Calculated properties

At the PBEsol on r²SCAN+rVV10 geometries level, a free-standing wurtzite (P6_3mc) GaN(0001) slab with 7 cation layers (2 × 2, OH⁻ and H⁺ adsorbed on the positive and negative faces respectively, 3 of each per cell, 1 In for Ga per 35 Å² cell in the outermost cation layer on the positive side) (remark: the same calculation in r2SCAN+rVV10 missed its lab check) shows an In segregation energy relative to the film center, negative when favorable of -1.225 eV per In.